DFT results

## clean Ru(0001), reaction Ru(tmm)(CO)3 → Ru(tmm)(CO)2* + CO* (Ru(tmm)(CO)3 = tricarbonyl(trimethylenemethane)ruthenium) at a full inhibitor layer of (3-aminopropyl)triethoxysilane (bound by APTES → SiC9H22NO3* + ½ H2; 1.3 per nm²), 1.57 nm² surface unit cell
r2SCAN+rVV10 results
remark: the inhibitors move aside, over an unknown barrier
shorter forming-or-breaking Ru-C distance at the TS: 1.88 angstrom
d_long(Ru-C) of the reacting pairs at the TS: 3.15 angstrom
transition-state Ru–Ru distance between the reacting atoms: 2.86 angstrom